DFT results

With rev-vdW-DF2, we obtain for Zr₂B₂Bi (No. 166) a mass per unit volume of 8.70 g cm⁻³, a decomposition energy (negative if stable) of 156 meV per atom and a D(EF) of 0.52 per eV per atom.
With DFT-r2SCAN, we obtain for SeS (No. 152) a volume of 28.4 A^3/atom.